Calculated properties

r²SCAN molecular dynamics run on β-Si3N4(10-10) surface, modified from bare by replacing 2 N with 3 O (3.0 nm⁻²), recoil ejection of SiO3 from the surface, outward-normal kick to the whole SiO3 group incl. shared ligands, 1 Si-N and 3 O-Si bonds to the surface, Si 1.04 Å below the highest atom, 1.32 nm² cell, 0 K, one trajectory, 27.13 eV recoil finished: F_restoring on SiO3 at t = 66.2 fs = 2.30 eV/Å, F_restoring on SiO3 at t = 78.61 fs = 2.02 eV/Å, F_restoring on SiO3 at t = 93.87 fs = 0.76 eV/Å, F_restoring on SiO3 at t = 110.17 fs = 0.27 eV/Å